{"formula": "K3GeTe3", "sg": "C2/m", "xc": "r2SCAN meta-GGA", "bulk modulus [GPa]": 15}
{"formula": "HfTeSe4", "sg": "P2/m", "xc": "r2SCAN+rVV10", "bulk modulus [GPa]": 32}